When layered hexagonal (held flat) AlN with Lu on 33.3% of the cation sites (clamped to the wurtzite phase's (0001) plane at -2% biaxial strain, one quasi-random Al32Lu16N48 cell) is calculated with r²SCAN (remark: not checked against measurements), the lattice constant a is 3.249 Å and the lattice constant c is 4.953 Å. When wurtzite-structure AlN with 33.3% of its cation sites occupied by Y ((0001) film, ε_xx = ε_yy = +1%, single SQS cell (Al32Y16N48)) is calculated with r2SCAN+rVV10, the density is 4.048 g/cm³, the effective polar phonon frequency (perpendicular to c) is 531 cm-1 and the effective polar phonon frequency (along c) is 427 cm-1. We ran r2SCAN+rVV10//rev-vdW-DF2 on the elementary step cyclo[C(CC)CHCHCHCHCH]* → cyclo[C(CC)CCHCHCHCH]* + H* on the Ru(10-15) surface (remark: not checked against measurements) and found that its reaction energy (each species adsorbed separately) is -0.02 eV. When an In atom (with a share of the trapped electrons; neighbours O at 2.07, 2.09 and 2.27 Å; nearest metal Zn at 2.45 Å; 4.27 Å from the defect) at interstitial H (charge -1; as a hydroxyl; nearest metals Ga at 2.5 Å, Zn at 2.6 Å, Zn at 2.6 Å, In at 2.6 Å and Zn at 2.7 Å) in amorphous In-Ga-Zn oxide (In:Ga:Zn = 1:1:4) is calculated with HSE06 on r2SCAN geometries (remark: such values missed their lab check, which had only other elements; a learned potential made the glass; it may ionize in a larger cell; metals trap two of the electrons, and in HSE06 such forms are almost never as stable as charge +1), the quadrupole coupling C_Q of ¹¹⁵In is -500 MHz and the field-gradient asymmetry η is 0.66.